{"formula": "amorphous SiO2 with a surface OH density of 4.1 nm⁻²", "case": "reaction O-H* + Si3H8 → O-SiH2(SiH3)* + SiH4 (first ligand exchange), 1.45 nm² supercell", "xc": "rev-vdW-DF2//r2SCAN+rVV10", "remark": "not checked against measurements; one patch of a glass that a learned potential made", "reactant adsorption energy (negative if bound) [eV]": -0.69, "final-state energy with the by-product desorbed, referenced to the isolated reactants [eV]": -1.07, "energy change on going from infinitely separated reactants to surface-bound products, before any desorb [eV]": -1.21, "ΔE for desorption of the volatile product [eV]": 0.14}